First-principles data

crystal	system	functional	mean bond length ⟨d(Bi–N)⟩ [angstrom]	shortest intermolecular hydrogen–hydrogen contact distance [angstrom]	shortest C···H contact between neighbouring molecules [angstrom]	shortest intermolecular carbon–carbon contact distance [angstrom]
solid Bi(C15H39N4Si3) (C15H39N4Si3 has SMILES C[Si](C)(C)[N-]CCN(CC[N-][Si](C)(C)C)CC[N-][Si](C)(C)C)	molecular crystal, space group R-3, 2 formula units per primitive cell	rev-vdW-DF2	2.221	2.27	3.00	3.66